| Formula | Case | Functional | Remark | Isotropic ¹¹B hyperfine coupling a [MHz] | Axial ¹¹B hyperfine coupling b (A∥ = a + 2b) [MHz] |
|---|---|---|---|---|---|
| c-boron nitride | vacancy-Si pair (V_B–Si_B), charge +1, spin 3/2, about Cs symmetry, nucleus: B with 4 N at 1.52 to 1.57 Å, 4.13 Å from the atom with the most spin, mean of 2 alike | r2SCAN on HSE06 geometries | in a test radical the isotropic part was over 25% off the all-electron value | -7.69 | 1.05 |